PET-MAD-S 1.6 (machine-learned potential) gives the AgAuCl₆Fr₂ (100) surface in No. 139 (d_slab = 10.9 Å) a specific surface energy of 0.26 J/m². PBEsol+DMFT gives the AlCu₂FeO₄ (11-20) surface in No. 164 (d_slab = 7.0 Å) a largest long-lived d-shell local moment in the paramagnetic state of 4.741 μB and a max. d-shell μ_inst of 4.766 μB. DFT (PBEsol) predicts that sulfur-site tellurium (next to 3 Zr) in a sheet of ordered Hf₀.₂₅Zr₀.₇₅S₂ (1/24 substitution) has a VBM depth below vacuum of 6.12 eV. r²SCAN+rVV10 gives CrSeBr in P3m1 a theoretical largest Eg near the Fermi energy of 1.394 eV and a theoretical ε(lowest unoccupied) − ε(highest occupied) of 1.394 eV. PBEsol+DMFT predicts that a neutral titanium-on-niobium antisite (site 2 of 5) in AlNb₁₄Ti in No. 123 (32-atom supercell) has a largest long-lived d-shell local moment in the paramagnetic state of 0.276 μB and a max. d-shell μ_inst of 1.758 μB. DFT (PBEsol) gives the CoFeTa₄ (100) surface in No. 97 (d_slab = 6.0 Å) a workfunction of 3.67 eV. r2SCAN meta-GGA predicts that Mg3Sc6O in R-3m has a unit-cell parameter a of 9.709 Å and a lattice parameter c of 15.80 Å. optPBE-vdW gives a neutral As vacancy (next to 2 Nb, 3 P and 1 Ta) in Ta2Nb2As5P3 in Cm (36-atom cell) a theoretical ε(lowest unoccupied) − ε(highest occupied) of 0.000 eV. HSE06 hybrid DFT predicts that neutral interstitial carbon in Hf₂Sb₃Sn in No. 115 (24-atom host supercell, chemical potentials taken from the elemental phases) (remark: doubtful: it includes the strain energy of another functional's geometry) has an E_form of 1.60 eV. rMS-RPBEl gives a thin (010)-oriented layer of O₄PdRu (thickness ≈ 10 Å, indexed as {110} in the underlying tetragonal cell) a workfunction of 6.17 eV. EAM (force field) predicts that AgAl₄Cu₂ in No. 166 has an elastic stiffness coefficient c44 of 31.16 GPa, an isotropic Poisson ratio (VRH) of 0.343, a polycrystalline longitudinal sound velocity of 5.128 km s⁻¹, a transverse elastic wave velocity in the polycrystal of 2.505 km s⁻¹ and an elastic Debye temperature θD of 335.9 K. mTASK predicts that CHf₂N₄ in No. 164 has a conduction-band effective mass of 0.76 mₑ.